First-principles data

| Formula | Case | Method | Remark | Substitution energy E_sub [eV] |
|---|---|---|---|---|
| L11 AgPd | Pd-site Cu, 1-in-16 replacement | rev-vdW-DF2 | doubtful: it includes the strain energy of another functional's geometry | 0.19 |